DFT results

LC-ωPBE predicts that orthorhombic PF3 (space group #40) (biaxial ε_∥ = +1.5%, (100) plane) has a calculated bandgap energy of 13.2 eV.